{"compound": "ScCoGe3", "space_group": "Cmmm", "system": "(110) surface, no spin", "method": "r2SCAN", "surface energy γ [J/m2]": 1.26}
{"compound": "Na3BiZn2O6", "space_group": "C2/m", "method": "r2SCAN", "total magnetic moment per atom [μB per atom]": 0.00}